compound & space group & method & N(E$_{F}$) [per eV per atom] \\
\hline
Sc$_{4}$FeTe & #15 & r²SCAN & 0.48 \\
MgPd$_{3}$As$_{2}$ & #12 & r²SCAN & 0.32 \\
Mg2Au9 & C2/m & r²SCAN & 0.25 \\
TlRhUS$_{3}$ & #63 & r²SCAN & 0.47 \\
YMg$_{7}$ & #139 & r²SCAN & 0.48 \\
MgIr$_{2}$Zn$_{3}$ & #65 & r²SCAN & 0.24 \\
YCo$_{3}$Si$_{2}$ & #191 & r²SCAN & 0.40 \\
Ta$_{4}$InC$_{2}$S & #187 & r²SCAN & 0.32 \\